Calculations on a Zn atom (bonded to 5 O; 3.98 Å from the defect) at an O vacancy holding one H (charge +1; as H on metal; the missing O was bonded to 4 Zn; nearest metals Zn at 1.9 Å, Zn at 1.9 Å, Zn at 2.1 Å, Zn at 2.6 Å and Zn at 3.2 Å) in a-InZnO (In:Zn = 1:5) with LAK on r²SCAN geometries (remark: such values missed their lab check; a learned potential made the glass) yield a ⁶⁷Zn NQCC (C_Q) of 22.1 MHz.